Computed values

SrBi2As2 (R-3m)
functional: r2SCAN+rVV10
mean Bader basin volume (Sr): 20.4 Å³
mean Bader basin volume (Bi): 31.7 Å³
mean Bader basin volume (As): 33.2 Å³

HfI2Br2 (P2/c)
functional: r2SCAN+rVV10
mean Bader basin volume (Hf): 13.6 Å³
mean Bader basin volume (I): 43.7 Å³
mean Bader basin volume (Br): 40.2 Å³

tetragonal Ti-Ta-Rh compound TiTaRh2 (P4/mmm)
functional: r2SCAN
mean Bader basin volume (Ti): 9.6 Å³
mean Bader basin volume (Ta): 14.2 Å³
mean Bader basin volume (Rh): 18.5 Å³

Pd2Pt2SeS3 (P-4m2)
functional: r2SCAN
mean Bader basin volume (Pd): 19.4 Å³
mean Bader basin volume (Pt): 20.8 Å³
mean Bader basin volume (Se): 21.8 Å³
mean Bader basin volume (S): 17.7 Å³

hexagonal SrAs2O6 (P6_3/mcm)
functional: r2SCAN
mean Bader basin volume (Sr): 17.6 Å³
mean Bader basin volume (As): 5.9 Å³
mean Bader basin volume (O): 13.8 Å³

orthorhombic Nb-Be-Bi compound NbBeBi (Cmcm)
functional: r2SCAN+rVV10
mean Bader basin volume (Nb): 17.1 Å³
mean Bader basin volume (Be): 5.1 Å³
mean Bader basin volume (Bi): 33.8 Å³

monoclinic calcium europium niobium oxide CaEu2NbO6 (P2_1/c)
functional: r2SCAN
mean Bader basin volume (Ca): 11.1 Å³
mean Bader basin volume (Eu): 16.5 Å³
mean Bader basin volume (Nb): 8.8 Å³
mean Bader basin volume (O): 13.9 Å³

rhombohedral ordered Mg0.5Hg0.5Se (R3m)
functional: r2SCAN+rVV10
mean Bader basin volume (Mg): 6.9 Å³
mean Bader basin volume (Hg): 26.8 Å³
mean Bader basin volume (Se): 38.1 Å³

tetragonal In-Ga-Sn compound In4GaSn (P4/mmm)
functional: r2SCAN
mean Bader basin volume (In): 25.1 Å³
mean Bader basin volume (Ga): 22.8 Å³
mean Bader basin volume (Sn): 28.1 Å³

orthorhombic Ca-Y-Zn compound CaY2Zn2 (Cmcm)
functional: r2SCAN
mean Bader basin volume (Ca): 15.7 Å³
mean Bader basin volume (Y): 23.9 Å³
mean Bader basin volume (Zn): 31.7 Å³

monoclinic Cu-Au-Al compound Cu3AuAl2 (C2/m)
functional: r2SCAN
mean Bader basin volume (Cu): 13.5 Å³
mean Bader basin volume (Au): 24.9 Å³
mean Bader basin volume (Al): 8.0 Å³

monoclinic barium platinum phosphide Ba6PtP (C2/m)
functional: r2SCAN+rVV10
mean Bader basin volume (Ba): 53.8 Å³
mean Bader basin volume (Pt): 47.7 Å³
mean Bader basin volume (P): 43.8 Å³